Simulation summary

DD-PBE0 on HSE06 geometries predicts that the scandium-yttrium pair (Sc_Zr–Y_Zr) in monoclinic zirconium oxide (P21/c) (charge -1, spin 1/2, about C1 symmetry, nucleus: Zr with 7 O at 2.06 to 2.19 Å, 2.18 Å from the atom with the most spin) (remark: this charge is never the stable one) has a CQ(⁹¹Zr) of -25.9 MHz and an atomic spin population (Voronoi partitioning) of -0.014 electrons.